First-principles data

compound	system	method	remark	ΔE vs. wurtzite (B4) [meV per formula unit]
NaCl-type Al0.67Sc0.33N with O substituting 6.25% of the anions, charge-balanced by vacancies on 2.08% of the cation sites	zero external stress, random alloy modelled by one Al31Sc16N45O3 SQS	r²SCAN	the same calculation in r2SCAN+rVV10 missed its lab check	136.3